Calculated properties

Calculations on a (0 0 1)-oriented surface of rock-salt silver(I) chloride (film 5.6 angstroms in thickness) with r²SCAN yield a computed minimum direct band gap of 2.775 eV. When bulk AgCl (Fm-3m) is measured, the smallest direct gap is 5.15 eV.
With HSE06@PBE, we obtain for a sheet of Al2TeSe (remark: doubtful) an electron affinity of 3.30 eV.
With vdW-DF-cx, we obtain for a sheet of MoReS2Te2 in Cm (2 layers) a N(E) within ~0.2 eV of EF of 0.422 states/eV per atom.
With r²SCAN, we obtain for a (110) film of gallium antimonide (~9 Å thick, outermost Sb replaced by As) a valence band maximum below the vacuum level of 4.84 eV.
Calculations on Ta2W2Mo in Cm with EAM (force field) yield a K0 of 249 GPa.
Calculations on Cd4TeSe3 in P-43m with MACE-MPA-0 (machine-learned potential) yield a mean atomic volume of 31.8 Å³ per atom.
With PBE, we obtain for a neutral indium monovacancy (V_In) in Au3AgIn in P3m1 (cell size N_atoms = 30) a N(E) within ~0.4 eV of EF of 0.350 states/eV per atom.
With GW (G0W0@PBE), we obtain for cesium hexafluorozirconate in P-3m1 a computed Eg of 10.95 eV.
With r²SCAN, we obtain for SnGeS3Se in P1 a one-third of the trace of the high-frequency dielectric tensor of 5.486 and a polarization-averaged long-wavelength refractive index of 2.342.
With PBEsol, we obtain for a (1 1 0)-oriented surface of L10 NiCu in P4/mmm (film 3.5 angstroms in thickness) (remark: doubtful) a N(E) within ~0.2 eV of EF of 1.839 states/eV per atom.
Calculations on Hf2TiSi3O12 in P2 with MACE-MPA-0 (machine-learned potential) (remark: doubtful: the cell and its end members may not have kept one structure) yield a mixing energy relative to TiSiO4 and HfSiO4 in the P2 structure of -11.94 meV per atom.
Calculations on Nb3MoS8 in Cm with rev-vdW-DF2 yield an E_f of -1.19 eV per atom.
With PBE, we obtain for the (11-20) surface of wurtzite CdS in P63mc (8.4 Å film) a surface energy of 0.32 J/m^2.
With PBEsol, we obtain for a neutral zinc monovacancy (V_Zn) (site 4 of 5) in MgZn5S3Se3 in P3m1 (cell size N_atoms = 36) (remark: doubtful: the moment doesn't fit the electron count, so bands are partly filled on this k-mesh) a total spin magnetic moment of the cell of 0.585 μB and a largest on-site spin moment of 0.076 μB.
Calculations on Mo2Pt3Au3 in P4mm with PBE yield a mean atomic volume of 16.5 Å³ per atom.
Calculations on the (0001) surface of ω-Zr in P6/mmm (5.2 Å film) with ADP (force field) yield a surface energy of 1.25 J/m^2. Experimentally, Zr (α (hcp), P63/mmc) has a mean surface energy of 1.9 J/m².
With PW91, we obtain for a (11-20)-oriented surface of WMoN2 in P3m1 (film 8.7 angstroms in thickness) (remark: doubtful: it includes the strain energy of another functional's geometry) a surface energy of 1.18 J/m^2.
Calculations on a neutral sulfur monovacancy (V_S) (site 2 of 4) in a sheet of Mo3S4Se2 (relative to the pure elements, supercell of 27 atoms) with LDA (remark: doubtful: it includes the strain energy of another functional's geometry) yield a formation energy E_f of 3.26 eV.
With PBEsol, we obtain for a (10-10)-oriented surface of PtAu in R-3m (film 4.1 angstroms in thickness) a mean distance to the closest neighbouring atom of 2.694 angstrom, a film thickness (nucleus to nucleus) of 2.639 angstrom and a shortest interatomic distance d_min of 2.626 angstrom.
With r²SCAN, we obtain for a (11-20)-oriented surface of 1H-CaAlSi (film 6.3 angstroms in thickness) an electron work function of 4.08 eV.
With MACE-MPA-0 (machine-learned potential), we obtain for Ni3AuIn2 in I4mm (remark: without LO-TO splitting) an ω_max(Γ) of 204 cm^-1.
With r²SCAN, we obtain for a (1 1 1)-oriented surface of magnesium phosphide in Pn-3m (film 3.5 angstroms in thickness) an electron affinity of 2.62 eV.
With PBE+D3(BJ), we obtain for a (0 1 0)-oriented surface of MgCdZn2O4 in Cm (film 8.3 angstroms in thickness) (remark: doubtful: it includes the strain energy of another functional's geometry) a surface energy of 1.17 J/m^2.
With PBE+D3, we obtain for a (11-20)-oriented surface of Al3PAs2 in P3m1 (film 8.0 angstroms in thickness) a computed minimum direct band gap of 1.426 eV.